DFT results

compound; symmetry; system; method; remark; result
Ga₇N₂P₂Sb₃; No. 160; -; vdW-DF2; -; density of states within about 0.4 eV of the Fermi level 0.127 states/eV per atom
MgTa5O12; C2; on the lattice of MgV5O12; SOGGA; -; density of states within about 0.4 eV of the Fermi level 0.157 states/eV per atom
SiSbTe₃; No. 1; -; r2SCAN+rVV10; -; "density of states within about 0.4 eV of the Fermi level 0.354 states/eV per atom; energy relative to the Cm order with 33% unlike pairs -4.840 meV/atom"
Nb₃W₆Ta₂Mo; No. 71; at a pressure of 1.5 GPa; r2SCAN+SOC; -; density of states within about 0.4 eV of the Fermi level 0.564 states/eV per atom
Ta₅Au₇; No. 12; -; r2SCAN; -; density of states within about 0.4 eV of the Fermi level 0.647 states/eV per atom
Ge₃Bi₂Te₆; No. 160; at a pressure of 0.5 GPa; vdW-DF; doubtful: the average over energy may be far from the value at the Fermi level itself, and can even change the other way; density of states within about 0.4 eV of the Fermi level 0.278 states/eV per atom
SrPtPb; No. 198; -; WC; -; density of states within about 0.4 eV of the Fermi level 0.505 states/eV per atom
ZrNbC; P-3m1; at 10 GPa; r2SCAN+rVV10; -; density of states within about 0.4 eV of the Fermi level 0.635 states/eV per atom
LaRu₁₂; No. 139; lattice fixed to that of LaFe₁₂; PBEsol; -; density of states within about 0.4 eV of the Fermi level 0.973 states/eV per atom
LaOsAl₄; No. 51; -; PBEsol; -; density of states within about 0.4 eV of the Fermi level 0.416 states/eV per atom
La₂SbSe; No. 227; -; r2SCAN; -; "density of states within about 0.4 eV of the Fermi level 0.424 states/eV per atom; energy relative to the P4/mmm order -15.30 meV/atom"
In₃NAsSb; No. 8; Cm-ordered, unlike-pair fraction 67%; HSE06; -; density of states within about 0.4 eV of the Fermi level 0.144 states/eV per atom